DFT results

Calculations on SrHfCO (space group R3m) (-1.6% isotropic strain within the (0001) plane) with PBEsol yield an elastic strain energy of 7.482 meV atom⁻¹ and an average in-plane stress (tensile positive) of -5.211 GPa.
Calculations on NaAgClBr (space group R3m) (+0.75% isotropic strain within the (0001) plane) with PET-OMat-S (machine-learned potential) yield an elastic strain energy of 0.351 meV atom⁻¹ and an average in-plane stress (tensile positive) of 0.305 GPa.
Calculations on SnGeO₄ (space group Pmn2₁) (-1% isotropic strain within the (010) plane) with rigid-ion Morse (force field) yield an elastic strain energy of 2.622 meV atom⁻¹ and an average in-plane stress (tensile positive) of -3.985 GPa.
With MACE-MPA-0 (machine-learned potential), we obtain for SnSi₅C₂ (space group Cm) (+3% isotropic strain within the (001) plane) an elastic strain energy of 12.78 meV atom⁻¹ and an average in-plane stress (tensile positive) of 4.104 GPa.